Q: What does rev-vdW-DF2 give for an ordered monolayer of the thiol C12H23F3S (R-SH → RS* + H*, R = 12,12,12-trifluorododecyl, H* on a surface anion) on uncoated wurtzite-phase ZnO (10-10) (molecular coverage 2.39 nm⁻², 2 per periodic cell) (remark: this kind of calculation missed its lab check)?
A: The monolayer thickness (top atom of the uncoated surface to top atom of the molecules, excluding H) is 9.9 angstrom.

Q: What does rev-vdW-DF2 give for an ordered monolayer of the alcohol C8H18O (R-OH → RO* + ½ H2, R = octyl) on unmodified molybdenum (110) (molecular coverage 4.09 nm⁻², 2 per periodic cell) (remark: this kind of calculation missed its lab check)?
A: The monolayer thickness (top atom of the uncoated surface to top atom of the molecules, excluding H) is 9.2 angstrom.

Q: What does rev-vdW-DF2 give for an ordered monolayer of the amine C6H7N (R-NH2 → RNH2*, R = phenyl) on clean (110) facet of RuAl (molecular coverage 3.19 nm⁻², 2 per periodic cell) (remark: this kind of calculation missed its lab check; r2SCAN+rVV10's magnetism here may be an artefact; a ring has leant over, and binds through its carbons)?
A: The monolayer thickness (top atom of the uncoated surface to top atom of the molecules, excluding H) is 3.9 angstrom.

Q: What does rev-vdW-DF2 give for an ordered monolayer of the carboxylic acid C7H6O2 (R-COOH → RCOO* + ½ H2, R = phenyl) on bare θ-TaN(0001), ending in Ta (molecular coverage 3.36 nm⁻², 1 per periodic cell) (remark: this kind of calculation missed its lab check; a carboxylate has bent over, and binds through its carbon too)?
A: The monolayer thickness (top atom of the uncoated surface to top atom of the molecules, excluding H) is 5.6 angstrom.

Task: estimate the rev-vdW-DF2 result for an ordered monolayer of the amine C18H39N (R-NH2 → RNH2*, R = octadecyl) on clean (100) facet of ZrN (molecular coverage 4.77 nm⁻², 1 per periodic cell) (remark: this kind of calculation missed its lab check).
Answer: monolayer thickness (top atom of the uncoated surface to top atom of the molecules, excluding H) 22.6 angstrom

Q: What does rev-vdW-DF2 give for an ordered monolayer of the carboxylic acid C7HF5O2 (R-COOH → RCOO* + ½ H2, R = pentafluorophenyl) on bare Pt(111) (3 molecules per nm², 1 per cell) (remark: this kind of calculation missed its lab check)?
A: The monolayer thickness (top atom of the uncoated surface to top atom of the molecules, excluding H) is 8.3 angstrom.

Q: What does rev-vdW-DF2 give for an ordered monolayer of the phosphonic acid C12H24F3O3P (R-PO(OH)2 → RPO3H* + H*, R = 12,12,12-trifluorododecyl, H* on a surface anion) on rutile SnO2, clean (110) surface (molecular coverage 3.11 nm⁻², 2 per periodic cell) (remark: this kind of calculation missed its lab check; sensitive to the slab's thickness; a proton has passed between the heads, so the equation gives their average form)?
A: The monolayer thickness (top atom of the uncoated surface to top atom of the molecules, excluding H) is 11.6 angstrom.

Q: What does rev-vdW-DF2 give for an ordered monolayer of the amine C4H11N (R-NH2 → RNH2*, R = butyl) on pristine (1-102) face of the α polymorph of Al2O3 (molecular coverage 2.74 nm⁻², 2 per periodic cell) (remark: this kind of calculation missed its lab check)?
A: The monolayer thickness (top atom of the uncoated surface to top atom of the molecules, excluding H) is 3.6 angstrom.

Q: What does rev-vdW-DF2 give for an ordered monolayer of the thiol C6H6S (R-SH → RS* + H*, R = phenyl, H* on a surface anion) on clean (110) facet of RuO2 (molecular coverage 3.4 nm⁻², 2 per periodic cell) (remark: this kind of calculation missed its lab check; r2SCAN+rVV10's magnetism here may be an artefact; without spin, though the layer may be magnetic)?
A: The monolayer thickness (top atom of the uncoated surface to top atom of the molecules, excluding H) is 4.2 angstrom.

Q: What does rev-vdW-DF2 give for an ordered monolayer of the alkene C8H7F9 (Si-H* + R-CH=CH2 → Si-CH2CH2R*, R = 1H,1H,2H,2H-perfluorohexyl) on (111) face of Si with one Si–H bond per top-layer atom (molecular coverage 3.13 nm⁻², 2 per periodic cell) (remark: this kind of calculation missed its lab check)?
A: The monolayer thickness (top atom of the uncoated surface to top atom of the molecules, excluding H) is 9.2 angstrom.

Q: What does rev-vdW-DF2 give for an ordered monolayer of the amine C8H19N (R-NH2 → RNH2*, R = octyl) on unmodified niobium (110) (molecular coverage 3.72 nm⁻², 2 per periodic cell) (remark: this kind of calculation missed its lab check)?
A: The monolayer thickness (top atom of the uncoated surface to top atom of the molecules, excluding H) is 9.0 angstrom.

Task: estimate the rev-vdW-DF2 result for an ordered monolayer of the thiol C10H5F17S (R-SH → RS* + ½ H2, R = 1H,1H,2H,2H-perfluorodecyl) on bare Re(0001) (2.54 molecules per nm², 1 per cell) (remark: this kind of calculation missed its lab check).
Answer: monolayer thickness (top atom of the uncoated surface to top atom of the molecules, excluding H) 11.5 angstrom